DFT results

| Crystal | Space group | System | Theory | Remark | Result |
|---|---|---|---|---|---|
| orthorhombic In2Al2P3As | Amm2, No. 38 | using the Ga2Al2P3As cell parameters | PBEsol | - | hole conductivity effective mass (directional harmonic mean) 0.248 m0 |
| monoclinic cadmium mercury sulfide (Cd4HgS5) | Cm, No. 8 | - | PBEsol | - | hole conductivity effective mass (directional harmonic mean) 0.210 m0 |
| tetragonal cadmium silicide (Cd7Si) | P4/mmm, No. 123 | uniaxial strain ∥ [001]: +1%, transverse dimensions constant | PBEsol | doubtful: the k-mesh, or the interpolation on it, may be too coarse | strain energy per atom 0.283 meV/atom |
| trigonal Au-In-Sn compound Au3In4Sn2 | P-3m1, No. 164 | P-3m1 site ordering, fraction of unlike pairs = 67% | LDA | doubtful: it includes the strain energy of another functional's geometry | ΔHf -0.22 eV/atom |
| HfZr3Se8 | Cmmm | - | PBEsol | - | volume 22.5 Å^3/atom |
| rhombohedral Ga4TeSe2S | R3m, No. 160 | (0001) plane strained biaxially by +1.5% | PET-OMAD-S+D3(BJ) (machine-learned potential) | - | strain energy per atom 3.539 meV/atom; mean in-plane normal stress in the tension-positive convention 1.577 GPa |
| trigonal hafnium zirconium sulfide (HfZr2S6) | P-3m1, No. 164 | (0001) plane strained biaxially by -3% | LDA | - | strain energy per atom 27.69 meV/atom; mean in-plane normal stress in the tension-positive convention -7.401 GPa |
| cubic cesium bismuth oxide (CsBiO3) | Pm-3m, No. 221 | using the RbBiO3 cell parameters | PBEsol | doubtful | DOS near EF (about ±0.2 eV) 0.505 states/eV per atom |
| ScAg2 | P6/mmm | at 3 GPa | vdW-DF-cx | - | DOS near EF (about ±0.2 eV) 0.932 states/eV per atom; mean Fermi velocity ⟨vF⟩ 4.126 10⁵ m/s |
| Cu3Co5 | Pmm2 | - | WC | - | total magnetic moment per atom 1.01 Bohr magnetons per atom |
| monoclinic ZrHfSiO6 | P2, No. 3 | at a pressure of 0.5 GPa | PBEsol | - | electron effective mass 0.60 m0 |
| monoclinic magnesium zirconium titanium oxide (Mg4ZrTiO8) | C2/m, No. 12 | uniaxially strained by +4.5% along [001] | PBEsol | - | calculated min. direct gap 2.980 eV |